Calculated properties

| compound | system | theory | remark | result |
|---|---|---|---|---|
| wurtzite GaN with a Sc cation site fraction of 16.7% and every dopant column along c fully occupied | unstrained single-domain Ga$_{40}$Sc$_8$N$_{48}$ supercell | r²SCAN+rVV10 | this method missed its lab check | piezoelectric charge coefficient (d33) 5.5 pm/V; piezoelectric charge coefficient (d31) -2.4 pm/V; piezoelectric charge coefficient (d15) -3.4 pm/V; effective piezoelectric coefficient d33,f of a clamped film along c 3.78 pm/V |
| bare TiN(100) | F atom (in F2S, which has no bond to the surface; bonded to S; one of 2 alike) of reacted SF6 (split into F2S (with no bond to the surface) and 4 × F (on Ti)), coverage 0.86 per nm² | RPBE ΔSCF on r²SCAN+rVV10 geometries | its lab check passed, but had no case like this; other products may be lower; a charge-transfer final state, so the main line may lie higher | F 1s XPS peak position on a Fermi-referenced binding-energy scale calibrated with one measured line 686.00 eV |
| Al(CH$_3$CH(CH$_2$)CH$_3$)(CH$_3$)* → Al(CH$_3$)* + CH$_3$CH(CH$_2$)CH$_3$* on the Al-terminated Al$_3$Ta(110) surface | - | RPBE//rev-vdW-DF2 | this method puts whole depositions too far uphill | ΔE$_{rxn}$ (species adsorbed separately) 0.07 eV |
| clean α-Al$_2$O$_3$(0001) | F atom (in F4W; bonded to W; one of 3 alike) of reacted WF6 (split into F4W (on Al and O) and 2 × F (on Al)), at a coverage of 0.73/nm² | r²SCAN ΔSCF on r²SCAN+rVV10 geometries | not checked against measurements; other products may be lower | initial-state term of ΔE$_B$(F 1s) relative to F attached to W in WF$_6$ gas -1.33 eV |
| surface of dried amorphous SiO$_2$, with exposed Si atoms under strain and 1.4 free OH per square nanometre | Al atom (bonded to O and 2 C, and to O of the surface) of intact adsorbed AlMe2(OiPr), at a coverage of 0.69/nm² | HSE06 ΔSCF on r²SCAN+rVV10 geometries | not checked against measurements; one small patch, and a learned potential made the glass; the surface is metastable, as it has a lower form; at best metastable, as a reacted form is lower | E$_B$(Al 2p3/2) − E$_B$(Al 2p3/2 of gaseous AlMe2(OiPr), site bonded to O and 2 C) 0.36 eV |
| amorphous In-Ga-Zn oxide (In:Ga:Zn = 1:1:2) | O atom (bonded to 1 In, 1 Ga and 1 Zn; 3.89 Å from the defect) at an O vacancy (charge +2; the missing O was bonded to 2 Ga and 1 Zn; nearest metals Ga at 2.1 Å, Zn at 2.4 Å, Zn at 3.1 Å, Ga at 3.2 Å and Zn at 3.5 Å) | LAK on r²SCAN geometries | such values missed their lab check; a learned potential made the glass | ¹⁷O quadrupolar coupling constant C_Q 3.62 MHz |
| Sc-doped layered hexagonal GaN (4.17% of cation sites, layers held flat) | fully relaxed, single Ga$_{46}$Sc$_2$N$_{48}$ SQS | HSE06 on r²SCAN+rVV10 geometries | not checked against measurements | ΔE relative to wurtzite 452.2 meV per formula unit |
| one tin atom incorporated on the cobalt sublattice of CoSi at 0.9 Å below the Co/Si-terminated (100) face | Sn shifts off the site during geometry optimization | rev-vdW-DF2 | this method missed its lab check on pure metals | E$_{segr}$ from a like site at 4.3 Å depth to this site (negative if exothermic) -4.35 eV |